HSE06 gives Cs₄SiS₄ (P4₂/nmc, no. 137) a calculated Eg^dir of 3.84 eV and a calculated fundamental gap including spin–orbit effects of 3.74 eV.